With rev-vdW-DF2, we obtain for the reaction Hf(CH3)2(NH3)Cp2* → Hf(CH3)2Cp2* + NH3* on Hf/N-terminated HfN(100) (remark: this method puts whole depositions too far uphill; an adsorbate's ring lies on the surface, and has nearly left its metal; an adsorbed state has a lower form, perhaps behind a barrier) a reaction energy with each species adsorbed separately of 0.57 eV.

With r2SCAN+rVV10//rev-vdW-DF2, we obtain for the reaction CH3CHCC* → CH3CCC* + H* on Co/Si-terminated CoSi2(110) (remark: not checked against measurements) a reaction energy with each species adsorbed separately of -0.24 eV.